With r²SCAN, we obtain for Al1 In3 S2 Si2 (#5) a m_h* (harmonic average over directions) of 0.321 m_0, a highest Γ-point phonon frequency of the simulation cell of 437.9 cm^-1 and an E_mix (ref. Al2SiS and In2SiS, both I-42d) of -8.715 meV per atom.